Calculated properties

thermal ALD of WSi$_2$ on the Si-terminated (112) face of WSi$_2$ in its tetragonal structure (WOCl$_4$ pulse then Si$_3$H$_8$ pulse), doses: 10 Pa for 2 s then 100 Pa for 10 s, with 5 s purges
functional: a mean-field microkinetic model on r2SCAN+rVV10//rev-vdW-DF2 (worse than guessing on published processes)
remark: this model missed its lab check; some by-products' volatility is assumed; saturation is unsure, as dense layers rebuild the surface; no growth of WSi2, with solid SiO2 favoured; that may be false, as this functional puts deposition too far uphill
net growth per cycle (GPC) of Si at 200 °C: 0.00 atoms/nm²
net growth per cycle (GPC) of W at 200 °C: 0.00 atoms/nm²

thermal ALD of TiSi2 on Si-terminated C49-TiSi2(021) (axes a < c < b) from Ti(N(CH3)2)2Cl2, then SiH3Cl, doses: 10 Pa for 2 s then 100 Pa for 10 s, with 5 s purges
functional: a mean-field microkinetic model on rev-vdW-DF2 (worse than guessing on published processes)
remark: this model missed its lab check; growth from the precursor alone may be false; the model has no sink for the precursor's carbon, so any that stays limits growth; some by-products' volatility is assumed; self-limited growth, with solid SiC favoured; the precursor alone deposits more if its residues can form a compound
net growth per cycle (GPC) of Si at 400 °C: 0.52 atoms/nm²
net growth per cycle (GPC) of Ti at 400 °C: 0.26 atoms/nm²

thermal ALD of TiSi on Si-terminated TiSi(210) (axes b < c < a) from TiCpCl3, then SiHCl3, then H2, doses: 10 Pa for 2 s then 100 Pa for 10 s then 100 Pa for 10 s, with 5 s purges
functional: a mean-field microkinetic model on RPBE//rev-vdW-DF2 (worse than guessing on published processes)
remark: this model missed its lab check; the model has no sink for the precursor's carbon, so any that stays limits growth; some by-products' volatility is assumed; no growth of TiSi; that may be false, as this functional puts deposition too far uphill
net growth per cycle (GPC) of Si at 200 °C: 0.00 atoms/nm²
net growth per cycle (GPC) of Ti at 200 °C: 0.00 atoms/nm²

thermal ALD of Ti5Si3 on Si/Ti-terminated Ti5Si3(0001) from Ti(CH3)Cl3, then SiH4, doses: 10 Pa for 2 s then 100 Pa for 10 s, with 5 s purges
functional: a mean-field microkinetic model on r2SCAN+rVV10//rev-vdW-DF2 (worse than guessing on published processes)
remark: this model missed its lab check; growth from the precursor alone may be false; the model has no sink for the precursor's carbon, so any that stays limits growth; saturation is unsure, as dense layers rebuild the surface; no growth of Ti5Si3, with solid SiC favoured; that may be false, as this functional puts deposition too far uphill
net growth per cycle (GPC) of Si at 300 °C: 0.00 atoms/nm²
net growth per cycle (GPC) of Ti at 300 °C: 0.00 atoms/nm²
net growth per cycle (GPC) of Si at 400 °C: 0.00 atoms/nm²
net growth per cycle (GPC) of Ti at 400 °C: 0.00 atoms/nm²